DFT results

| Compound | Case | Functional | Remark | E_B(Cl 2p3/2) − E_B(Cl 2p3/2, Cl bonded to B in BCl3 gas) [eV] |
|---|---|---|---|---|
| amine-functionalized monoclinic HfO2(001) bearing 3.8 bridging NH2 and 3.8 bridging OH groups per square nanometer | Cl atom (bonded to B, and to Hf of the surface; accepting an H bond from N) of intact adsorbed BCl3, coverage = 0.95/nm2 | HSE06 ΔSCF on r²SCAN+rVV10 geometries | not checked against measurements; the surface is metastable, as it has a lower form | -3.27 |